{"compound": "Al2N4NaTa", "space_group": "R-3m, #166", "method": "r2SCAN+rVV10", "mass density [g cm⁻³]": 5.74, "E_coh per atom [eV/atom]": 5.81}
{"compound": "In3O4", "space_group": "Fd-3m, #227", "method": "DFT-PBEsol", "mass density [g cm⁻³]": 6.83, "energy above the convex hull of competing phases [meV/atom]": 88, "total DOS at the Fermi energy [per eV per atom]": 0.20}
{"compound": "CoSbSc", "space_group": "F-43m, #216", "method": "DFT (r2SCAN)", "mass density [g cm⁻³]": 6.60, "E_coh per atom [eV/atom]": 4.38, "total DOS at the Fermi energy [per eV per atom]": 1.054}
{"compound": "C2NbZr", "space_group": "R-3m, #166", "method": "DFT (r2SCAN)", "mass density [g cm⁻³]": 7.16, "energy above the convex hull of competing phases [meV/atom]": -4, "E_coh per atom [eV/atom]": 7.68, "total DOS at the Fermi energy [per eV per atom]": 0.31}
{"compound": "AsPt2", "space_group": "I4/mmm, #139", "method": "DFT (r2SCAN)", "mass density [g cm⁻³]": 14.91, "energy above the convex hull of competing phases [meV/atom]": 134, "E_coh per atom [eV/atom]": 4.90, "total DOS at the Fermi energy [per eV per atom]": 0.32}
{"compound": "MgS", "space_group": "R3m, #160", "method": "DFT (r2SCAN)", "mass density [g cm⁻³]": 2.06, "energy above the convex hull of competing phases [meV/atom]": 24, "E_coh per atom [eV/atom]": 3.98, "measured": "MgS (Fm-3m): cohesive energy = 739 kJ/mol, or 3.83 eV per atom (heats of formation); MgS (cubic, Fm-3m): density = 2.68 g/cm³ (theoretical density)"}
{"compound": "Al3GePd3Pt", "space_group": "R3, #146", "method": "DFT (r2SCAN)", "mass density [g cm⁻³]": 9.50, "energy above the convex hull of competing phases [meV/atom]": 38, "E_coh per atom [eV/atom]": 4.90, "total DOS at the Fermi energy [per eV per atom]": 0.22}
{"compound": "O6Sr3Te", "space_group": "Pa-3, #205", "method": "DFT-PBEsol", "mass density [g cm⁻³]": 5.31, "energy above the convex hull of competing phases [meV/atom]": 100}
{"compound": "Na6Ag4Mg5Si5O20", "space_group": "Pc", "method": "r2SCAN+rVV10", "mass density [g cm⁻³]": 3.79}
{"compound": "AsPt4Te3", "space_group": "R-3m, #166", "method": "DFT (r2SCAN)", "mass density [g cm⁻³]": 11.19, "energy above the convex hull of competing phases [meV/atom]": 55, "E_coh per atom [eV/atom]": 4.39, "total DOS at the Fermi energy [per eV per atom]": 0.50}
{"compound": "Cu2MoTe4", "space_group": "I-43m, #217", "method": "DFT (r2SCAN)", "mass density [g cm⁻³]": 4.59, "energy above the convex hull of competing phases [meV/atom]": 70, "E_coh per atom [eV/atom]": 3.33}
{"compound": "Co2O6Sr3", "space_group": "C2/m, #12", "method": "r2SCAN+U", "mass density [g cm⁻³]": 5.29, "energy above the convex hull of competing phases [meV/atom]": 26}
{"compound": "S40Ta5V16", "space_group": "Pm, #6", "method": "DFT (r2SCAN)", "mass density [g cm⁻³]": 4.30, "energy above the convex hull of competing phases [meV/atom]": 12, "E_coh per atom [eV/atom]": 4.93}
{"compound": "Cs2Se3Si", "space_group": "C2/m, #12", "method": "DFT-PBEsol", "mass density [g cm⁻³]": 4.06, "energy above the convex hull of competing phases [meV/atom]": -29}
{"compound": "V14N15", "space_group": "R-3m", "method": "DFT (r2SCAN)", "mass density [g cm⁻³]": 6.23, "E_coh per atom [eV/atom]": 5.98, "total DOS at the Fermi energy [per eV per atom]": 0.246}
{"compound": "KBaCu3O6", "space_group": "Cmcm", "method": "r2SCAN+U", "mass density [g cm⁻³]": 4.27, "energy above the convex hull of competing phases [meV/atom]": 36}
{"compound": "YInTe2", "space_group": "R-3m", "method": "r2SCAN+rVV10", "mass density [g cm⁻³]": 5.70, "energy above the convex hull of competing phases [meV/atom]": 17, "E_coh per atom [eV/atom]": 4.13}
{"compound": "Be2Sc", "space_group": "P6/mmm, #191", "method": "DFT (r2SCAN)", "mass density [g cm⁻³]": 2.53, "E_coh per atom [eV/atom]": 3.93, "total DOS at the Fermi energy [per eV per atom]": 0.479}
{"compound": "Cu3O4V", "space_group": "I-42m, #121", "method": "DFT-PBEsol", "mass density [g cm⁻³]": 5.64, "energy above the convex hull of competing phases [meV/atom]": 57}
{"compound": "CNaY", "space_group": "I4/mmm, #139", "method": "DFT (r2SCAN)", "mass density [g cm⁻³]": 2.99, "E_coh per atom [eV/atom]": 4.11}
{"compound": "CrSiTeO8", "space_group": "C2221", "method": "DFT (r2SCAN)", "mass density [g cm⁻³]": 3.20, "energy above the convex hull of competing phases [meV/atom]": 30, "E_coh per atom [eV/atom]": 4.76}
{"compound": "CsGe2PdRb", "space_group": "Pmma, #51", "method": "r2SCAN+rVV10", "mass density [g cm⁻³]": 4.69, "energy above the convex hull of competing phases [meV/atom]": 108, "E_coh per atom [eV/atom]": 3.08, "total DOS at the Fermi energy [per eV per atom]": 0.37}
{"compound": "C12In7Nb12Ta12", "space_group": "P-6m2, #187", "method": "DFT (r2SCAN)", "mass density [g cm⁻³]": 10.82, "energy above the convex hull of competing phases [meV/atom]": -1, "E_coh per atom [eV/atom]": 7.09, "total DOS at the Fermi energy [per eV per atom]": 0.33}
{"compound": "wurtzite GaP", "method": "DFT-PBEsol", "mass density [g cm⁻³]": 4.16, "energy above the convex hull of competing phases [meV/atom]": 8, "measured": "GaP (F-43m): density = 4.1297 g/cm³ (single crystal, 300 K)"}
{"compound": "Al2AsInP2", "space_group": "Cmc21, #36", "method": "r2SCAN+rVV10", "mass density [g cm⁻³]": 3.73, "energy above the convex hull of competing phases [meV/atom]": 29, "E_coh per atom [eV/atom]": 3.96}
{"compound": "TlMo3Re3Te6Se2", "space_group": "R3", "method": "r2SCAN+rVV10", "mass density [g cm⁻³]": 8.96, "E_coh per atom [eV/atom]": 4.65}
{"compound": "Cu3SbS3", "space_group": "P212121", "method": "DFT (r2SCAN)", "mass density [g cm⁻³]": 5.06, "energy above the convex hull of competing phases [meV/atom]": 38, "E_coh per atom [eV/atom]": 3.56, "measured": "Cu3SbS3 (skinnerite, monoclinic, P21/c): density = 5.07 g/cm³ (single crystal)"}
{"compound": "Hf18O48OsSn5", "space_group": "C2, #5", "method": "DFT (r2SCAN)", "mass density [g cm⁻³]": 9.06, "E_coh per atom [eV/atom]": 7.06}
{"compound": "ZnBeScAlO5", "space_group": "Pc", "method": "DFT (r2SCAN)", "mass density [g cm⁻³]": 4.20, "energy above the convex hull of competing phases [meV/atom]": 109, "E_coh per atom [eV/atom]": 5.94}
{"compound": "Al4Cd3Se15Zn7", "space_group": "P1, #1", "method": "DFT (r2SCAN)", "mass density [g cm⁻³]": 4.84, "energy above the convex hull of competing phases [meV/atom]": 35, "E_coh per atom [eV/atom]": 3.12}
{"compound": "N2O7Ti", "space_group": "Cmc21, #36", "method": "r2SCAN+U+rVV10", "mass density [g cm⁻³]": 2.60, "energy above the convex hull of competing phases [meV/atom]": 67}
{"compound": "BrCuS5Zn5", "space_group": "Pmc21, #26", "method": "r2SCAN+rVV10", "mass density [g cm⁻³]": 4.38, "energy above the convex hull of competing phases [meV/atom]": 34, "E_coh per atom [eV/atom]": 3.29}